First-principles data

According to DFT (PBEsol), Ga3PAs2 (Pm) has a formation energy per atom of -0.34 eV per atom.

According to DFT (PBEsol), MgZn5S2Se4 (Cm) has a formation energy per atom of -0.80 eV per atom.